Computed values

Compound	System	Method	Remark	Quadrupole coupling C_Q of ¹⁷O [MHz]
amorphous Ga2O3	O atom (bonded to 3 Ga at 1.82 to 1.85 Å), defect-free, quenched sample 1	LAK on r2SCAN geometries	such values missed their lab check; a learned potential made the glass	5.70
a-InGaZnO (In:Ga:Zn = 2:1:3)	O atom (bonded to 2 In and 1 Zn; 3.09 Å from the defect) at interstitial H (charge -1; as H on metal; nearest metals Zn at 1.6 Å, Zn at 1.9 Å, Zn at 2.1 Å, Zn at 2.3 Å and Zn at 3.0 Å)	LAK on r2SCAN geometries	such values missed their lab check; a learned potential made the glass; usually not the lowest form at this charge	3.78